rhombohedral Bi<sub>2</sub>Se<sub>3</sub>, aluminum substitutional on bismuth, 1-in-14 replacement by optB86b-vdW (remark: doubtful: it includes the strain energy of another functional's geometry) => substitution energy -0.74 eV
monoclinic Y₄PtSe₂S (P2/m), point defect Lu_Y (next to 1 Pt, 2 S and 3 Se), 1/16 substitution by HSE06 => density of states within about 0.4 eV of the Fermi level 0.446 states/eV per atom
MgLa2Zn (P4/mmm), Hf substituting for La, 1 in 16 by HSE12s => density of states within about 0.4 eV of the Fermi level 0.817 states/eV per atom
tetragonal CaCo₄In₆ (I-42m), (001) slab, thickness t = 9.5 Å by HSE06 => net magnetic moment 0.56 μB per atom
trigonal Pd₂Cu₇ (P-31m) by SevenNet-0 (machine-learned potential) => formation energy -0.05 eV per atom
monoclinic Sc₈AgAu₃Hg₂Al₂ (Cm) by PET-MAD-S 1.6 (machine-learned potential) => formation energy -0.60 eV per atom
rhombohedral Zn₅SSe₃Te (R3m), (11-20) slab, thickness t = 8.0 Å by r2SCAN => electron affinity 3.48 eV
rhombohedral Au₆AgSn₈ (R-3), point defect In_Sn (6-fold site), 1/16 substitution by MS-PBEl => density of states within about 0.4 eV of the Fermi level 0.391 states/eV per atom
monoclinic Rb₂Cu₂HfTe₄ (C2/m) by HSE06 (remark: doubtful: it includes the strain energy of another functional's geometry) => formation energy -0.86 eV per atom
hexagonal CaInGe (P6₃/mmc), point defect Ti_Ca (next to 6 Ge), 1/12 substitution by HSE06 => density of states within about 0.4 eV of the Fermi level 0.278 states/eV per atom
orthorhombic Nb₄Co₃Ni₅ (Amm2) by PBEsol => volume 12.4 Å³ per atom
monoclinic Au₂Cu₂AlIn₃Te₈ (C2) by LDA (remark: doubtful: it includes the strain energy of another functional's geometry) => energy of mixing from AuCuIn2Te4 and AuCuAl2Te4 in the I-4 structure 5.457 meV/atom